Mo-Ni-Pt compound MoNiPt6 (space group No. 12) by r²SCAN => field gradient's asymmetry (Ni) 0.43
YScMgCo (space group P4mm) by r²SCAN + SOC => magnetic anisotropy constant -0.036 MJ/m³, magnetic anisotropy energy -0.020 meV per magnetic atom
Co6RhIr (space group P-6m2) by r²SCAN + SOC => orbital moments (spins along c, Rh) 0.063 μB, orbital moments (spins along c, Ir) 0.115 μB, orbital moments (spins along a, Rh) 0.063 μB, orbital moments (spins along a, Ir) 0.105 μB
FeNi2Pt8 (space group C2/m) by r²SCAN + SOC => magnetic anisotropy constant 2.65 MJ/m³, magnetic anisotropy energy 0.87 meV per magnetic atom, magnetic anisotropy field 11 T, magnetic hardness parameter 3.10, bound on the energy product 69 kJ/m³
amorphous Sb0.25Se0.75 by r²SCAN with HSE06's shift => calculated Tauc gap 1.456 eV, refractive index at 1550 nm 2.925
ZnxMn1−xS (x = 0.25) (space group No. 216), randomly substituted solid solution by HSE => calculated band gap 3.4 eV
La-Pt-Cu compound LaPt2Cu3 (space group No. 65) by r²SCAN => field gradient Vzz (Pt) -30.2 ×10²¹ V/m², field gradient's asymmetry (Pt) 0.64
BrCu2HgI3 (space group No. 8) by r²SCAN+rVV10 => quadrupole coupling size (Hg) 67.2 MHz, highest NQR line (Hg) 33.7 MHz
BaCuSTe2Y (space group No. 63) by r²SCAN + SOC (remark: The undoped crystal's own electrons and holes change the coefficient by 10 μV/K or more up to 10¹⁹ per cm³ at 900 K, and the second set's often at heavier doping and lower temperature too. Those values hang on the gap, and on giving electrons and holes the same relaxation time. r2SCAN usually makes a gap too narrow. HSE06 gives these bands a gap of 1.06 eV) => undoped conductivity over relaxation time (a, 300 K) 3.4e-06 ×10¹⁸ per Ω m s, undoped conductivity over relaxation time (b, 300 K) 1.6e-06 ×10¹⁸ per Ω m s
amorphous Sb18S82 by r²SCAN+D3 (remark: a learned potential made the glass; the network and its density may be an artifact of the potential) => formation energy -0.035 eV/atom
SrCa2WO6 (space group R3) by r²SCAN => rms displacement along one axis at 298 K (Sr) 0.088 Å, rms displacement along one axis at 298 K (Ca) 0.087 Å, rms displacement along one axis at 298 K (W) 0.066 Å, rms displacement along one axis at 298 K (O) 0.094 Å
barium strontium iridium silicide (BaSrIrSi) (space group No. 160) by r²SCAN+rVV10 => field gradient Vzz (Ir) 22.4 ×10²¹ V/m², field gradient's asymmetry (Ir) 0.00, quadrupole coupling size (Ir) 442 MHz, highest NQR line (Ir) 221 MHz
plutonium antimonide (PuSb) (space group No. 123) by r²SCAN+rVV10 => energy above hull 39 meV/atom, cohesive energy 4.17 eV/atom, states at Fermi level 1.06 per eV per atom, unenhanced Sommerfeld coefficient 4.98 mJ/(mol K²), density 11.33 g/cm³, formation energy with spin-orbit coupling -0.868 eV/atom [observed: PuSb (Fm-3m): formation enthalpy -150 kJ/mol (298 K); PuSb (fcc, Fm-3m): density 9.86 g/cm³]
Sr-Rh-Ir compound Sr2RhIr (space group No. 38), 193Ir nuclear gamma resonance (NGR) spectrum by r²SCAN => quadrupole splitting (Ir) 0.85 mm/s, field gradient Vzz (Ir) 4.95 ×10²¹ V/m², field gradient's asymmetry (Ir) 0.87
BaSi2O5 (space group Pnma), Fe on Si's site, in the growth that favours it most by r²SCAN with HSE06 band edges (remark: further charges may be stable) => formation energy with Fermi level at valence band top (charge +1) 0.35 eV, formation energy with Fermi level at valence band top (charge 0) 1.60 eV
yttrium gold zinc silicide (Y3Au2Zn2Si4) (space group No. 71) by r²SCAN => field gradient Vzz (Au) -9.71 ×10²¹ V/m², field gradient's asymmetry (Au) 0.37, quadrupole coupling size (Au) 128 MHz, highest NQR line (Au) 65.7 MHz
Rh-Au-Zn compound RhAuZn2 (space group No. 139), 197Au nuclear gamma resonance (NGR) spectrum by r²SCAN => quadrupole splitting (Au) 2.04 mm/s, field gradient Vzz (Au) 19.2 ×10²¹ V/m², field gradient's asymmetry (Au) 0.00
calcium copper gold arsenide (Ca2Cu4AuAs3) (space group No. 115) by r²SCAN => quadrupole coupling size (Au) 141 MHz, highest NQR line (Au) 70.5 MHz
Sc6Al2N (space group Fm-3m) by r²SCAN => mean phonon frequency (Sc) 193 cm-1, mean phonon frequency (Al) 222 cm-1, mean phonon frequency (N) 427 cm-1
Al17N3O21 (space group No. 1), Fe_{Al}, under growth conditions most conducive to the defect, on the 1a site at (0.0, 1.0, 0.51) by r²SCAN with HSE06 band edges => formation energy with Fermi level at valence band top (charge +1) 1.74 eV
wolframite-type O4ScTa (space group No. 13), O_{i} by r²SCAN with HSE06 band edges => transition level above valence band (+3/+2) 0.63 eV
Ti-Co-Au compound Ti2Co2Au (space group No. 127) by r²SCAN => Neel temperature 201 K, mean field temperature 246 K, Curie Weiss temperature 157 K, magnon bandwidth 291 meV, fastest magnon speed 58 km/s, slowest magnon speed 30 km/s
TiSiO4 (space group F-43m), Nb on Ti's site by r²SCAN with HSE06 band edges (remark: further charges may be stable) => classical barrier to nonradiative capture (hole capture at charge 0) 3.02 eV
Ba5Br2O9Os2 (space group No. 194), 189Os nuclear gamma resonance (NGR) spectrum by r²SCAN => quadrupole coupling (Os) 2.73 mm/s, field gradient Vzz (Os) 3.83 ×10²¹ V/m², field gradient's asymmetry (Os) 0.05